First-principles data

O vacancy with added F near the amorphous Al₂O₃/amorphous SiO₂ interface, 0.5 Å deep in a-Al₂O₃, measured from interface 2 by HISS (remark: one site in one model; shallow levels aren't counted) → stable charge with the Fermi level at the VBM of amorphous Al2O3 1 e, stable charge with the Fermi level at the CBM of amorphous Al2O3 -1 e